We ran r2SCAN+rVV10 on Lu₅In₄ (P6₃/mcm, #193) and found that its B_0 is 67 GPa.

We ran r2SCAN meta-GGA on Gd8CoAl7O24 (P-1) and found that its B_0 is 203 GPa.

When SrMg2Pt (Cmcm) is calculated with r2SCAN+rVV10, the B_0 is 45 GPa.

We ran r2SCAN meta-GGA on VBe₁₆Sn₇Ge₈As₃₂ (P-4, #81) and found that its B_0 is 72 GPa.